Relaxed structures from a DFT study of these cases:
- bulk polar (Pca21) HfO2; stress-free
- bulk hcp Ru; stress-free
- a shorted capacitor of polar (Pca21) HfO2 (111) between Ru(0001) electrodes; 6 cation planes thick, hcp Ru strained to fit the film, abrupt single-domain model

They can include metastable forms, forms that only their symmetry keeps from distorting, and reference structures, such as a clean host or a free molecule. Many lattices were held, and may come from another functional. Learned potentials proposed many of the starting structures, and made any amorphous part.

A periodic stack of film and electrode (24 Hf, 47 O and 42 Ru atoms), relaxed in r2SCAN+rVV10 with its third lattice vector free:
113
Lattice="-3.4706 6.1986 0 -7.2375 0 0 0.9844 -1.3241 30.6491" pbc="T T T"
Hf -8.875 3.209 0.151
O -3.471 1.978 0.483
O -8.97 5.371 0.927
O -6.867 2.918 0.954
O -0.62 0.416 1.704
O -4.536 3.747 1.895
O -3.295 -0.011 2.054
O -1.814 3.2 2.259
Hf -3.517 2.035 2.733
O -5.431 1.16 2.773
Hf -7.231 2.091 2.867
Hf -8.597 5.256 2.972
Hf -5.11 5.321 3.063
O -6.879 4.086 3.479
O -1.729 1.211 3.797
O -3.17 5.073 3.863
O -4.071 2.545 4.614
O -8.001 5.824 4.916
O -6.787 2.101 5.031
O -5.292 5.313 5.198
O -8.91 3.279 5.659
Hf -6.967 4.125 5.703
Hf -3.473 4.203 5.802
Hf -1.369 1.167 5.883
Hf -5.111 1.245 5.993
O -6.887 -0.002 6.41
O -5.185 3.323 6.732
O -3.171 1.008 6.806
O -7.54 4.64 7.577
O -8.009 1.744 7.836
O -3.015 4.206 7.957
O -5.295 1.225 8.127
Hf -6.977 0.04 8.634
O -5.148 5.392 8.574
Hf -3.478 0.116 8.742
Hf -4.839 3.285 8.817
Hf -8.583 3.354 8.932
O -3.127 2.109 9.363
O -6.637 3.111 9.743
O -8.664 5.437 9.68
O -0.329 0.575 10.494
O -4.207 3.89 10.729
O -3.016 0.116 10.89
O -8.761 3.337 11.073
O -5.142 1.305 11.533
Hf -3.225 2.164 11.556
Hf -6.959 2.22 11.661
Hf -8.284 5.371 11.758
Hf -4.809 5.443 11.892
O -6.542 4.214 12.272
O -1.466 1.329 12.619
O -10.097 5.333 12.663
O -3.963 2.877 13.347
O -4.122 -0.199 13.667
O -6.492 2.246 13.804
O -4.956 5.407 14.097
O -8.558 3.522 14.179
Hf -6.698 4.278 14.521
Hf -3.112 4.298 14.597
Hf -0.978 1.295 14.658
Hf -4.815 1.384 14.675
O -6.455 0.118 15.142
O -2.88 1.629 15.238
Ru -5.272 3.162 17.124
Ru -5.953 0.372 17.202
Ru -7.312 4.852 17.25
Ru -1.265 -0.483 17.276
Ru -3.181 1.355 17.252
Ru -7.874 2.276 17.288
Ru -2.663 3.987 17.335
Ru -2.787 -0.165 19.308
Ru -7.41 0.739 19.306
Ru -4.82 1.627 19.257
Ru -2.192 2.501 19.346
Ru -6.813 3.399 19.338
Ru -4.232 4.261 19.334
Ru -8.848 5.162 19.329
Ru -1.233 -0.439 21.416
Ru -5.86 0.454 21.409
Ru -3.274 1.323 21.404
Ru -7.888 2.217 21.419
Ru -5.28 3.087 21.417
Ru -2.68 3.981 21.421
Ru -7.312 4.869 21.425
Ru -2.769 -0.157 23.542
Ru -7.425 0.732 23.558
Ru -4.811 1.61 23.55
Ru -2.2 2.508 23.567
Ru -6.838 3.369 23.571
Ru -4.223 4.27 23.578
Ru -8.868 5.148 23.56
Ru -5.876 0.442 25.648
Ru -3.262 1.325 25.646
Ru -7.297 4.874 25.65
Ru -1.243 -0.454 25.707
Ru -7.917 2.19 25.698
Ru -5.263 3.085 25.68
Ru -2.682 3.983 25.727
Ru -5.295 -0.962 27.695
Ru -2.772 -0.188 27.681
Ru -0.166 0.667 27.717
Ru -4.778 1.608 27.653
Ru -6.809 3.356 27.656
Ru -2.251 2.49 27.768
Ru -4.294 4.24 27.795
O -6.796 3.123 29.626
O -4.588 -0.248 29.836
O -0.066 0.282 29.764
O -2.28 2.833 29.889
O -4.45 3.975 30.233
Hf -4.145 1.845 30.546
Hf -2.51 4.835 30.5
Hf -6.309 4.852 30.591

A periodic stack of film and electrode (24 Hf, 47 O and 42 Ru atoms), relaxed in r2SCAN+rVV10 with its third lattice vector free:
113
Lattice="-3.4706 6.1986 0 -7.2375 0 0 1.241 -0.7991 30.6842" pbc="T T T"
Hf -8.88 3.203 0.149
O -3.472 1.971 0.475
O -6.872 2.913 0.947
O -8.976 5.364 0.922
O -0.627 0.411 1.696
O -4.537 3.743 1.884
O -3.298 -0.019 2.046
O -1.817 3.193 2.254
Hf -3.52 2.027 2.735
O -5.434 1.155 2.759
Hf -7.236 2.083 2.867
Hf -8.601 5.25 2.971
Hf -5.112 5.316 3.064
O -6.879 4.079 3.471
O -1.734 1.202 3.792
O -3.173 5.07 3.854
O -4.077 2.543 4.605
O -8 5.819 4.905
O -6.789 2.092 5.02
O -5.291 5.306 5.193
O -8.91 3.273 5.643
Hf -6.967 4.116 5.695
Hf -3.474 4.197 5.803
Hf -1.369 1.16 5.887
Hf -5.115 1.237 5.993
O -6.883 -0.009 6.403
O -5.19 3.313 6.723
O -3.175 1.005 6.792
O -7.545 4.636 7.564
O -7.994 1.748 7.827
O -3.012 4.199 7.943
O -5.297 1.216 8.123
O -5.147 5.399 8.527
Hf -6.979 0.03 8.639
Hf -3.487 0.099 8.729
Hf -4.846 3.289 8.811
Hf -8.576 3.354 8.93
O -3.115 2.096 9.33
O -8.676 5.424 9.678
O -6.631 3.132 9.754
O -0.342 0.575 10.501
O -4.179 3.937 10.678
O -3.016 0.046 10.862
O -8.743 3.349 11.068
O -5.146 1.287 11.431
Hf -3.218 2.132 11.479
Hf -6.96 2.202 11.685
Hf -8.271 5.365 11.763
Hf -4.801 5.447 11.9
O -6.518 4.197 12.385
O -1.542 1.36 12.572
O -2.838 5.335 12.72
O -3.977 2.902 13.165
O -4.114 -0.055 13.657
O -6.563 1.885 13.785
O -8.504 3.589 14.149
O -4.899 5.602 14.093
Hf -3.214 4.212 14.496
Hf -6.743 4.468 14.622
Hf -1.127 1.426 14.659
Hf -4.834 1.462 14.762
O -2.947 2.088 15.234
O -5.05 3.49 15.291
Ru -7.122 5.393 17.249
Ru -0.947 0.082 17.276
Ru -5.691 0.901 17.269
Ru -2.967 1.844 17.292
Ru -7.649 2.733 17.285
Ru -5.064 3.62 17.32
Ru -2.391 4.542 17.287
Ru -2.534 0.341 19.332
Ru -4.58 2.11 19.33
Ru -1.952 3.024 19.347
Ru -6.611 3.917 19.345
Ru -3.971 4.785 19.35
Ru -7.182 1.245 19.354
Ru -8.621 5.665 19.4
Ru -1.003 0.062 21.448
Ru -3.024 1.836 21.436
Ru -7.656 2.731 21.448
Ru -5.048 3.606 21.443
Ru -5.629 0.96 21.455
Ru -2.451 4.485 21.456
Ru -7.065 5.378 21.456
Ru -5.155 -0.544 23.597
Ru -2.532 0.349 23.582
Ru -7.186 1.237 23.595
Ru -4.57 2.122 23.579
Ru -1.96 3.016 23.604
Ru -6.597 3.883 23.599
Ru -3.983 4.782 23.614
Ru -1.007 0.055 25.742
Ru -5.635 0.952 25.679
Ru -3.024 1.835 25.683
Ru -7.677 2.702 25.734
Ru -5.026 3.592 25.714
Ru -7.054 5.382 25.683
Ru -2.446 4.492 25.76
Ru -5.055 -0.452 27.726
Ru -2.534 0.326 27.716
Ru -7.165 1.177 27.75
Ru -4.539 2.119 27.688
Ru -6.572 3.865 27.688
Ru -2.01 2.999 27.801
Ru -4.056 4.745 27.831
O -6.547 3.645 29.656
O 0.191 0.802 29.792
O -4.33 0.27 29.859
O -2.028 3.352 29.919
O -4.197 4.495 30.254
Hf -2.257 5.355 30.533
Hf -3.891 2.366 30.586
Hf -6.056 5.37 30.63
